Calculated properties

Crystal	System	Method	Remark	N 1s core-electron binding energy (CEBE) from the adsorbate-free substrate's vacuum level on a scale anchored to one measured line [eV]
α-cristobalite SiO2(101) surface with 4.9 single silanol groups per nm²	N atom (in C6H19GaN3; bonded to 2 C and Ga; accepting an H bond from O) of reacted Ga(NMe2)3 (turned into C6H19GaN3 (with H from the slab, on O)), adsorbate coverage of 0.61 per nm²	PBEsol ΔSCF on r2SCAN+rVV10 geometries	its lab check passed, but had no case like this; other products may be lower	404.52